Computed values

Nb3PdTa2 (Cmmm)
functional: GGA-PBEsol
remark: without LO-TO splitting
top zone-centre optical mode: 216 cm⁻¹

CaRh2S6 (P-31m)
functional: GGA-PBEsol
remark: without LO-TO splitting
top zone-centre optical mode: 345 cm⁻¹

FeMn2Pd2Pt (P4mm)
functional: MACE-MPA-0 (machine-learned potential)
remark: not the ground state; without LO-TO splitting
top zone-centre optical mode: 220 cm⁻¹

AlV2 (I4/mmm)
functional: PET-OMat-S (machine-learned potential)
remark: without LO-TO splitting
top zone-centre optical mode: 343 cm⁻¹

SSeTa, 2D form, uniaxial Δa/a_0 = +3%, with a the shortest lattice vector
functional: r2SCAN meta-GGA
remark: without LO-TO splitting
top zone-centre optical mode: 361 cm⁻¹

AgSc2CSn (P4/mmm)
functional: GGA-PBEsol
remark: without LO-TO splitting
top zone-centre optical mode: 545 cm⁻¹

Ba2Cl2PTl (P-6m2), -2.25% uniaxial deformation along [1-100]
functional: r2SCAN meta-GGA
remark: without LO-TO splitting
top zone-centre optical mode: 253 cm⁻¹

MgPt4Ti3 (R-3m)
functional: SevenNet-0 (machine-learned potential)
remark: without LO-TO splitting
top zone-centre optical mode: 243 cm⁻¹